DFT results

When cubic SrF2 in Fm-3m, cubic (-1.2% biaxial strain in the (001) plane) is calculated with PBEsol (remark: without LO-TO splitting), the highest zone-center phonon frequency is 296 cm⁻¹. Measurements on unstrained SrF2 (fluorite, Fm-3m) find a highest zone-centre phonon of 383 cm⁻¹ (300 K).
When L10 AuCu (+1.5% biaxial strain in the (001) plane) is calculated with PET-OMat-S (machine-learned potential) (remark: without LO-TO splitting), the highest zone-center phonon frequency is 186 cm⁻¹.
When α-Pt2Si (+1.5% biaxial strain in the (001) plane) is calculated with PET-MAD-S 1.6 (machine-learned potential) (remark: without LO-TO splitting), the highest zone-center phonon frequency is 313 cm⁻¹.
We ran PET-OMat-S (machine-learned potential) on half-Heusler TiNiSi (remark: without LO-TO splitting) and found that its highest zone-center phonon frequency is 334 cm⁻¹.